With DD-PBE0 on r2SCAN geometries, we obtain for an extra Rh atom in amorphous Nb2O5 (charge +1, Fermi level at mid-gap, mean over cells' lowest sites) (remark: not checked against measurements; a learned potential made the glass; the glass settled further in some cells) a solution energy relative to a free Rh atom of -4.25 eV.